First-principles data

| Crystal | Space group | Case | Method | Remark | Distance between Ag and its nearest neighbor N in the +3 charge state [Å] |
|---|---|---|---|---|---|
| BN | F-43m | interstitial Ag | DFT (r2SCAN) | this charge state isn't settled | 1.87 |